Simulation summary

α-Ti (10-11), 11.0 Å film
functional: SevenNet-l3i5 (machine-learned potential)
surface energy σ: 1.08 J/m^2
experiment: Ti (P63/mmc): mean surface energy 1.7 J/m²

NiPdCo4 (010) (Amm2), 6.4 Å film
functional: EAM (force field)
surface energy σ: 2.06 J/m^2